- (Y, Nb)-codoped t-ZrO₂ (P42/nmc) with dopants on 6.25% and 6.25% of cation sites, respectively, ε_xx = ε_yy = -2% referred to the polar phase's (001) plane, this phase's own lowest-energy orientation, one SQS realization, Zr₂₈Y₂Nb₂O₆₄: r2SCAN (remark: not checked against measurements) average ion-clamped dielectric constant ε_∞ 5.07
- Sc-doped polar orthorhombic Hf₀.₅Zr₀.₅O₂ (Pca2₁) with Sc on 18.8% of cation sites and charge-compensating vacancies on 4.69% of O sites, fully relaxed, single Hf₁₃Zr₁₃Sc₆O₆₁ SQS: r2SCAN (remark: not checked against measurements; the polar phase is strongly distorted; a more distorted form of the stress-free polar phase is lower) average ion-clamped dielectric constant ε_∞ 4.76
- (Si, Ti)-codoped t-HfO₂ (P42/nmc) with dopants on 3.12% and 3.12% of cation sites, respectively, fully relaxed, single Hf₃₀SiTiO₆₄ SQS: LDA (remark: not checked against measurements; the tetragonal cell is distorted, and is tetragonal only on average) average ion-clamped dielectric constant ε_∞ 5.18
- (In, Nb)-codoped t-ZrO₂ (P42/nmc) with dopants on 12.5% and 12.5% of cation sites, respectively, fully relaxed, single Zr₂₄In₄Nb₄O₆₄ SQS: r2SCAN (remark: not checked against measurements) average ion-clamped dielectric constant ε_∞ 5.09